First-principles data

At the PBEsol level, interstitial B at the prismatic ⟨a⟩ edge dislocation in Ru [P63/mmc] (Burgers vector 1/3⟨11-20⟩, line along [0001], glide plane (1-100), one defect per 8.5 Å of line) (remark: the same calculation in r2SCAN missed its lab check in other metals) shows a binding energy to the dislocation (positive if they attract) of 2.20 eV.
According to dielectric-dependent r2SCAN hybrid on r2SCAN geometries, Si_i at the Si-terminated core of the 90° Shockley partial of a basal-plane dislocation in hexagonal CSi [No. 186] (4H polytype, Burgers vector 1/3⟨1-100⟩, line along ⟨11-20⟩, glide plane (0001), core structure: glide set, with the double-period reconstruction, one defect per 12.3 Å of line) (remark: the same calculation in r2SCAN missed its lab check in Si) has a binding energy to the dislocation (positive if they attract, Fermi level at mid-gap, charge +1 at the core and +2 in the bulk) of 4.37 eV.
According to RPBE, interstitial nitrogen atom at the 1/2⟨110⟩ edge dislocation in cubic Ni [No. 225] (Burgers vector b = 1/2⟨110⟩, ξ = ⟨112⟩, glide on (111), linear defect density of 1 per 8.7 Å) (remark: the same calculation in r2SCAN missed its lab check) has a binding energy to the dislocation (positive if they attract) of 0.52 eV.
According to r2SCAN, Bi on Si's site at the 30° Shockley partial in Si [Fd-3m] (Burgers vector 1/6⟨112⟩, line along ⟨110⟩, glide plane (111), core structure: glide set, with its core atoms paired along the line, one defect per 15.4 Å of line) (remark: this method missed its lab check) has a binding energy to the dislocation (positive if they attract, Fermi level 0.14 eV above the valence band) of 0.33 eV and a binding energy to the dislocation (positive if they attract, Fermi level 0.73 eV above the valence band) of 0.46 eV.
At the dielectric-dependent r2SCAN hybrid on r2SCAN geometries level, F on an interstitial site at the Shockley partial with a 90° angle between Burgers vector and dislocation line in cubic Ge [No. 227] (Burgers vector 1/6⟨112⟩, line along ⟨110⟩, glide plane (111), core structure: glide set, with the double-period reconstruction, one defect per 16.1 Å of line) (remark: the same calculation in r2SCAN missed its lab check in Si; an electronic state is unsure) shows a binding energy to the dislocation (positive if they attract, charge -1) of 0.65 eV.
At the HSE06 on r2SCAN geometries level, Si substituting for As at the Ga core of a 30° Shockley partial in cubic AsGa [No. 216] (Burgers vector 1/6⟨112⟩, line along ⟨110⟩, glide plane (111), core structure: glide set, with its core atoms paired along the line, one defect per 16.0 Å of line) (remark: the same calculation in r2SCAN missed its lab check in Si; only the best place tried, as it's hardly bound or is repelled; includes the potential of a charged line, which depends on the cell) shows a binding energy to the dislocation (positive if they attract, Fermi level at mid-gap, charge +1 at the core and -1 in the bulk) of 0.03 eV.
At the r2SCAN on PBEsol geometries level, substitutional Si on the Rh site at the 1/2⟨110⟩ 60° dislocation in cubic Rh [No. 225] (Burgers vector b = 1/2⟨110⟩, ξ = ⟨110⟩, glide on (111), linear defect density of 1 per 8.0 Å) (remark: this method missed its lab check in other metals) shows a binding energy to the dislocation (positive if they attract) of 0.58 eV.
According to PBEsol, Mn replacing Mo at a ⟨100⟩ dislocation of edge character in cubic Mo [No. 229] (slip vector ⟨100⟩ on (011), line sense along ⟨011⟩, one defect per 8.9 Å of dislocation length) (remark: the same calculation in r2SCAN missed its lab check in other metals) has a binding energy to the dislocation (positive if they attract) of 1.59 eV.